Computed values

Interstitial Pt in alpha-GeTe (R3m) was studied in DD-RSH-CAM, where its nearest-neighbor Pt-Ge distance (charge state 0) equals 2.43 angstrom.